Computed values

Task: estimate the transition-state theory on HSE06-D3(BJ)//r2SCAN+rVV10 with a ωB97M-V cluster correction result for the reaction Y-O-H* + GaMe3 → Y-O-GaMe2* + CH4 (next cycle's ligand exchange; following O-H* + YCp3 → O-Y(C5H5)2* + CpH and then O-Y(C5H5)2* + H2O → O-Y(C5H5)(OH)* + CpH and then O-Y(C5H5)(OH)* + H2O → O-Y(OH)2* + CpH; the grafted Y is bonded to three O and one OH of the surface) on (101) surface of α-cristobalite SiO2 with 4.9 Q³ silanols per nm² (1.63 nm² cell) (remark: r2SCAN+rVV10 missed its lab check on barriers; a surface group had already gained or lost an atom, unlike in the equation; the starting fragment isn't quite the equation's).
Answer: log10 of the rate of crossing the barrier in s⁻¹ (from the gas at 1 Torr, per free site, 300 °C) -0.8, log10 of the rate of crossing the barrier in s⁻¹ (from the gas at 1 Torr, per free site, 400 °C) -0.6, log10 of the rate constant of crossing the barrier in s⁻¹ (from the adsorbed state, 100 °C) -6.8, log10 of the rate constant of crossing the barrier in s⁻¹ (from the adsorbed state, 200 °C) -2.5, log10 of the rate constant of crossing the barrier in s⁻¹ (from the adsorbed state, 300 °C) 0.3 and log10 of the rate constant of crossing the barrier in s⁻¹ (from the adsorbed state, 400 °C) 2.2